{"compound": "molybdenum (Mo)", "space_group": "Im-3m, no. 229", "system": "Ti_Mo–F_Mo pair (with F off-center), 108 atoms in the defect-free supercell", "method": "PBEsol on rescaled r²SCAN geometries", "remark": "not checked against measurements; may include binding to the vacancy beside F; only an order of magnitude, with no vibrational entropy", "base-10 logarithm of the mass-action constant for pair formation at 100 °C (dilute solution, concentrations per host atom)": 5.7, "base-10 logarithm of the mass-action constant for pair formation at 400 °C (dilute solution, concentrations per host atom)": 3.5}
{"compound": "elemental ruthenium (Ru)", "space_group": "P6_3/mmc, no. 194", "system": "interstitial O paired with Al substituting for Ru, 96 atoms in the defect-free supercell", "method": "r²SCAN", "remark": "not checked against measurements; only an order of magnitude, with no vibrational entropy", "base-10 logarithm of the mass-action constant for pair formation at 100 °C (dilute solution, concentrations per host atom)": 16.6, "base-10 logarithm of the mass-action constant for pair formation at 400 °C (dilute solution, concentrations per host atom)": 9.2}
{"compound": "copper (Cu)", "space_group": "Fm-3m, no. 225", "system": "pair of substitutional vanadium (replacing copper) and interstitial oxygen atoms, 108 atoms in the defect-free supercell", "method": "r²SCAN", "remark": "not checked against measurements; only an order of magnitude, with no vibrational entropy", "base-10 logarithm of the mass-action constant for pair formation at 100 °C (dilute solution, concentrations per host atom)": 14.8, "base-10 logarithm of the mass-action constant for pair formation at 400 °C (dilute solution, concentrations per host atom)": 8.5}
{"compound": "metallic rhodium (Rh)", "space_group": "Fm-3m, no. 225", "system": "interstitial H paired with Al substituting for Rh, 108 atoms in the defect-free supercell", "method": "RPBE on rescaled r²SCAN geometries", "remark": "not checked against measurements; only an order of magnitude, with no vibrational entropy", "base-10 logarithm of the mass-action constant for pair formation at 100 °C (dilute solution, concentrations per host atom)": 1.9, "base-10 logarithm of the mass-action constant for pair formation at 400 °C (dilute solution, concentrations per host atom)": 1.7}